Computed values

## *SiH2F → *SiHF + *H over Ir(211)
rev-vdW-DF2 results
remark: not checked against measurements; a pose with a barely broken bond is lower
reaction energy with each species adsorbed separately: -1.43 eV

## Al(100) without adsorbates, recoil ejection of Al from the surface, kick 50° from the outward normal at a random open azimuth to the Al atom, which has 8 Al-Al bonds to the surface and is outermost, 1.27 nm² cell at 0 K
DFT (r2SCAN) results
remark: this method missed its lab check on differences between elements' cohesive energies
energy required to fully detach neutral Al without re-optimisation of any atomic positions: 4.20 eV

## CH3CH2CH(ads) → CH3CH2C(ads) + H(ads) on C54-TiSi2(131) (Si/Ti termination, a < b < c)
harmonic transition-state theory on r²SCAN+rVV10//rev-vdW-DF2 results
remark: the same calculation in rev-vdW-DF2 missed its lab check on barriers
log10 k_fwd (s⁻¹) at 200 °C: 4.6
log10 k_fwd (s⁻¹) at 300 °C: 6.1
log10 k_fwd (s⁻¹) at 400 °C: 7.1
log10 of the site-normalized backward rate constant in s⁻¹ at unit coverages, 300 °C: 7.7

## reaction 2 Ni(tmeda)Cl2(g) + 4/3 SiH2I2(g) → Ni2Si(s) + 2 tmeda(g) + 1/3 SiCl4(g) + 4/3 I2(g) + 8/3 HCl(g), tmeda: tetramethylethylenediamine
ωB97M-V with measured sublimation enthalpies and rev-vdW-DF2's formation energy of the solid results
remark: this method missed its lab check
reaction enthalpy at 298 K: 1.41 eV

## amorphous In-Ga oxide (In:Ga = 3:1), O atom (bonded to 2 In and 1 Ga; 3.18 Å from the defect) at interstitial H (charge -1; as H on metal; nearest metals In at 1.7 Å, Ga at 2.3 Å, In at 3.0 Å, Ga at 3.2 Å and Ga at 3.2 Å)
LAK on r²SCAN geometries results
remark: such values missed their lab check; a learned potential made the glass; the structure isn't a minimum in HSE06; usually not the lowest form at this charge; includes a lasting rearrangement of the glass
NQCC C_Q for ¹⁷O: 2.75 MHz

## fcc Cu(111) / bcc Mo(110) junction, bottom-to-top order, 10:8 surface-cell match, maximum strain 0.9%, 6° twist between close-packed rows of successive crystals
r²SCAN + Landauer transport results
remark: this method missed its lab check; an idealized interface
AR: 1.46 fΩ m²
mean reflection coefficient for electrons arriving from the bottom Cu layer: 61.5 %
1 − T̄ for electrons incident from the upper Mo (T̄ = mean transmission probability): 63.2 %
area-normalized Landauer conductance: 0.4278 ×10¹⁵ S/m²

## clean (110) facet of W, HfCl4 adsorbed on a full inhibitor layer of methanethiol (bound by MeSH → CH3S* + ½ H2; 8.1 per nm²), in-plane cell area 1.48 nm²
transition-state theory on optB88-vdW//r²SCAN+rVV10 results
remark: not checked against measurements; with estimated vibrations
log10(k_des/s⁻¹) for molecular desorption at 150 °C: 11.1
log10(k_des/s⁻¹) for molecular desorption at 250 °C: 12.2
log10(k_des/s⁻¹) for molecular desorption at 350 °C: 12.8

## a free-standing (001) film of 4 cation layers cut from monoclinic (P21/c) HfO2, bare
HSE06 on r²SCAN+rVV10 geometries results
remark: not checked against measurements; the k-mesh can miss a band edge
ionisation energy I (mean of top and bottom faces): 8.12 eV
E_vac − E_CBM averaged over both faces: 2.85 eV
calculated E_g (counting any surface states): 5.27 eV

## α-cristobalite SiO2(101) with 4.9 single silanols per nm², O atom (in C5MoO5; bonded to C) of the adsorbed product of the step Mo(CO)6 → Mo(CO)5* + CO, coverage 0.61 per nm²
PBEsol ΔSCF on r²SCAN+rVV10 geometries results
remark: not checked against measurements; the product may have lower forms
core-level O 1s binding-energy shift (relative to O bonded to C in gaseous hexacarbonylmolybdenum): -1.75 eV

## breaking of the Si-O bond in a cluster model of SiO2, Si(OH)2F-OSi(OH)3, on reaction with F⁻ in the aqueous phase, 1 M etchant, 3 more waters treated explicitly, associative channel
r²SCAN-D4/SMD//B3LYP-D4 results
remark: this method missed its lab check
Gibbs free energy of association of the separated reactants into the reactant complex at 25 °C: -20.8 kJ mol⁻¹
ΔG‡(TS1) vs. separated reactants (Si–F formation, 25 °C): 1.9 kJ mol⁻¹
ΔG of the adduct intermediate with respect to the separate reactants at 25 °C: -17.8 kJ mol⁻¹
relative free energy of TS2 at 25 °C (Si-O cleavage, separated reactants taken as zero): 40.2 kJ mol⁻¹
Gibbs free energy of the product complex relative to the separated reactants at 25 °C: -7.5 kJ mol⁻¹

## O vacancy close to the interface of a HfO2/SiO2 gate stack on Si0.5Ge0.5(001) biaxially strained to match Si, 0.3 Å into the Si0.5Ge0.5 from interface 1, the upper (001) face of Si0.5Ge0.5 against SiO2, total charge 0, reaction: Si-Si + H2 → Si-H + H-Si
hybrid DFT (HSE06) results
remark: one path at one site in one model; not checked against measurements
initial-state energy relative to the isolated neutral site and gas-phase H2: -0.20 eV
saddle-point energy relative to the neutral site and H2 at infinite separation: 2.22 eV
energy of the final state with respect to the neutral site plus free H2: 0.63 eV

## Al3Sc (space group Pm-3m), random vacancies on the Al sublattice, mean over directions with stationary atoms, defect-to-lattice-site ratio 12.0:100, or 16% of the aluminum positions
r²SCAN + Kubo-Greenwood on PBEsol geometries results
remark: not checked against measurements
ρ_0: 116 micro-ohm cm
ratio of residual resistivity ρ_0 to defect content: 9.7 μΩ cm per % of sites

## Chevrel phase LiMo6Se8, crystal structure from r2SCAN
PBEsol + Boltzmann transport with a constant mean free path results
remark: the same calculation in r2SCAN missed its lab check; the mean Hall coefficient's sign depends on the scattering that is assumed
295 K ordinary Hall coeff. (low field, B along a, − for electrons, + for holes): 0.561 ×10⁻¹⁰ m³/C
low-field ordinary R_H (295 K, H ∥ c): -6.45 ×10⁻¹⁰ m³/C
direction-averaged ordinary low-field Hall coefficient R_H at 295 K (negative for electrons): -1.78 ×10⁻¹⁰ m³/C

## adsorbed palladium cluster of 4 atoms on clean GaN(10-10), most stable configuration found, no reaction with the surface
DFT (PBEsol) results
remark: the same calculation in r2SCAN+rVV10 missed its lab check
E_b/n relative to isolated adatoms (positive = attractive): 0.44 eV
binding energy of one atom to the rest of the adsorbed cluster, relative to an isolated adatom (positive if bound): 0.70 eV
formation energy per atom relative to the bulk metal: 1.13 eV
binding energy per atom relative to free atoms (positive = bound): 3.31 eV
reaction energy for dissociation into adsorbed fragments of 2 and 2 atoms: 0.90 eV

## solid Hf(C5H5)2(CH6B)2 (CH6B has SMILES [BH3-]C), molecular crystal, space group Pna21, 4 formula units per primitive cell, hypothetical packing copied from the Zr analogue
rev-vdW-DF2 results
remark: this method missed its lab check on differences between like compounds; this functional's sublimation energies depend on the pseudopotentials
electronic energy change on sublimation (no vibrational terms): 124.1 kJ mol⁻¹
ΔH_subl at 298 K (est., static energy less 2RT): 119.1 kJ mol⁻¹
negative of the intermolecular lattice energy: 129.2 kJ mol⁻¹
ΔE_intra (crystal conformation → relaxed gas-phase conformation): -5.1 kJ mol⁻¹

## reaction Ru(CH2CHCH2)2(cod)* + O* → Ru(CH2CHCH2)(CH2CCH2)(cod)* + OH* on Ru(0001), cod: 1,5-cyclooctadiene
harmonic transition-state theory on r²SCAN+rVV10//rev-vdW-DF2 results
remark: the same calculation in rev-vdW-DF2 missed its lab check on barriers
log10 of the forward reaction rate per site in s⁻¹ at unit coverages and 200 °C: -0.7
log10 of the forward reaction rate per site in s⁻¹ at unit coverages and 300 °C: 1.7
log10 of the forward reaction rate per site in s⁻¹ at unit coverages and 400 °C: 3.5

## a-InGaZnO4 (6.9 OH/nm²), surface Ga atom (bonded to 3 O, and to C of the adsorbate; 1.0 Å below the adsorbate-free surface's top heavy atom) beside reacted GaMe3 (split into C2H6Ga (on O) and CH3 (on Ga)), surface coverage 0.86 nm⁻²
r²SCAN ΔSCF on r²SCAN+rVV10 geometries results
remark: its lab check passed, but had no case like this; one small patch, and a learned potential made the glass; the surface is metastable, as it has a lower form; other products may be lower
ΔBE(Ga 2p3/2) vs. the substrate peak: 0.02 eV
initial-state term of ΔE_B(Ga 2p3/2) relative to the substrate line: -0.17 eV
final-state (screening) contribution to the Ga 2p3/2 binding energy shift from the substrate line: 0.19 eV

## Si(110), with one H on each top Si atom, etch step (*Si)(*SiH)2SiBr + HF(g) → (*Si)(*SiH)SiBrF + *SiH2 (HF breaking the Si-Si chain bond), 1.25 nm² cell
HSE06-D3(BJ)//r²SCAN+rVV10 with a CCSD(T) cluster correction results
remark: r2SCAN+rVV10 missed its lab check on barriers
barrier height ΔE‡ above the adsorbed pre-reaction complex: 2.59 eV
energy of the transition state with respect to the infinitely separated reactants: 2.41 eV
reverse activation energy: 1.99 eV

## gaseous PtO(OH)⁻, triplet, anion of: hydroxooxoplatinum
B2GP-PLYP-D3(BJ)//ωB97X-D3(BJ) results
remark: the singlet is spin-contaminated, so the true gap is probably about twice this
singlet energy relative to the triplet (without ZPE): 0.21 eV

## wurtzite AlN co-doped with Zn (8.33% of cation sites) and Si (8.33% of cation sites), zero stress, single Al40Zn4Si4N48 SQS, monodomain state
DFT (PBEsol) results
remark: not checked against measurements
33 component of the piezoelectric stress tensor e: 1.48 C/m²
31 component of the piezoelectric stress tensor e: -0.61 C/m²
15 component of the piezoelectric stress tensor e: -0.34 C/m²
e31,f: -1.06 C/m²

## HfZrO4 (space group P21), As on O's site, an ordered alloy, on the 2a site with 2 Zr + 1 Hf + 1 O neighbours at a mean 2.21 Å
DFT (r2SCAN) results
nearest-neighbor As-O distance (charge state +1): 1.93 Å
As displacement from the ideal lattice site, charge state +1: 0.69 Å
nearest-neighbor As-Zr distance (charge state 0): 2.42 Å
As displacement from the ideal lattice site, charge state 0: 0.52 Å
nearest-neighbor As-Zr distance (charge state -1): 2.41 Å
As displacement from the ideal lattice site, charge state -1: 0.58 Å

## N at a subsurface interstitial site of Pt(111), 2 N* per cell, areal density 4.2 nm⁻², weakest-binding one moved to its minimum-energy site 2.15–4.3 Å under the surface, other N* staying adsorbed
rev-vdW-DF2 results
vibrational wavenumber of N in the frozen host (lowest of its three modes): 643 1/cm
ν_mid(N) (middle of 3 modes, fixed host): 656 1/cm
N local vibrational mode (LVM) frequency, highest of three, host frozen: 657 1/cm

## In-Ga-Zn oxide (amorphous, 1:1:2 metal atomic ratio), O atom (neighbours Ga at 1.85 Å (which has 4 O), Zn at 1.96 Å (4 O), Zn at 2.06 Å (4 O), In at 2.27 Å (6 O); 2.86 Å from the defect) at an O vacancy (charge +2; the missing O was bonded to 1 In, 1 Ga and 2 Zn; nearest metals Zn at 2.4 Å, In at 2.4 Å, Zn at 2.6 Å, Ga at 2.8 Å and Ga at 3.6 Å)
r²SCAN with a full core hole results
remark: such values missed their lab check; a learned potential made the glass; includes a lasting rearrangement of the glass
E_onset(with defect) − E_onset(without defect) for the same atom's O K-edge absorption: -0.11 eV
O K-edge NEXAFS centroid shift referenced to the same atom without the defect: 0.32 eV

## amorphous Al2O3 capped with amorphous ZrO2, Al atom (bonded to 5 O at 1.82 to 1.93 Å; 0.4 Å into the amorphous Al2O3 from the interface) in a stack
r²SCAN ΔSCF on HSE06 geometries results
remark: atoms' shifts narrowly missed their lab check; one small model of the interface; the frozen core made Al's shifts 12% off in test molecules
Al 2p core-level shift with respect to the mean binding energy in the a-Al2O3 interior: -0.09 eV